Ca3Ga2Ge4 (#12) by HISS => density of states within about 0.2 eV of the Fermi level 0.054 states/eV per atom
ordered In0.25Ga0.75As (#156), neutral Ga vacancy (V_Ga) (site 2 of 3), 32-atom cell, μ_i = μ_i(pure element) by r²SCAN+D3(BJ) (remark: doubtful) => formation energy 3.59 eV
(0001)-oriented Pt2AuSn4 surface (#166), 9.2-Å-thick slab by r2SCAN => mean distance to the nearest neighbour 2.741 Å, distance between the film's outermost nuclei 7.324 Å, shortest distance between two atoms 2.704 Å
Rb3K3Cd6As4P2 (C2/m) by PET-OMat-S (machine-learned potential) => formation energy -0.38 eV per atom
La2Cu2Ga (P4/mbm), In substituting for Ga, 1 in 6 by r²SCAN+SOC => density of states within about 0.4 eV of the Fermi level 0.685 states/eV per atom
Fe6In2B (#189) by HISS => magnetic moment 1.80 μB per atom
PtPd3 (#187) by PBEsol => volume 14.7 Å³ per atom
CsAuTe (#51) by HLE17 => theoretical widest gap near the Fermi level 2.315 eV, theoretical gap between filled and empty levels 2.315 eV
Au3GeSb (#2) by PBEsol => lattice constant a 4.454 Å, lattice constant b 6.771 Å, lattice constant c 7.589 Å, density 12.41 g/cm³, mean distance to the nearest neighbour 2.635 Å, shortest distance between two atoms 2.525 Å
Hf2TiNi4Ge4 (#71), neutral Ge vacancy (V_Ge) (9-fold site), periodic cell with 33 atoms by LDA => density of states within about 0.4 eV of the Fermi level 0.482 states/eV per atom
H3CuZnO3Cl (#11), neutral H vacancy (V_H) (site 1 of 2), periodic cell with 36 atoms by PBEsol+U => net spin moment of the cell 3 μB, largest spin moment on one atom 0.677 μB
Ti3MoPt (#63) by TM => density of states within about 0.2 eV of the Fermi level 0.744 states/eV per atom